Computed values

rhombohedral Ga4Al3P7 (space group R3, #146), As on the P site (As_P) (site 3 of 3), 1 in 21 | vdW-DF2 | ΔE_sub 0.3 eV
monoclinic Ni3AgSn2Bi (space group Cm, #8), (010) facet, 6.3 Å film | DFT-LDA | electronic density of states near the Fermi level (within about 0.2 eV) 0.705 states/eV per atom